Computed values

* monoclinic BiAuO2(010) surface [C2/c, #15]: r²SCAN adsorption energy (E_ads) of H2O -0.55 eV
* trigonal AgAuSc2O4(10-10) surface [P-3m1, #164]: r²SCAN adsorption energy (E_ads) of H2O -0.86 eV